When ScTiNbAu (P4mm) is calculated with r2SCAN, the DOS within ~0.2 eV of EF is 1.120 states/eV per atom. When Sr2Li3Al4Si (P-4m2) is calculated with r2SCAN, the DOS within ~0.2 eV of EF is 0.383 states/eV per atom.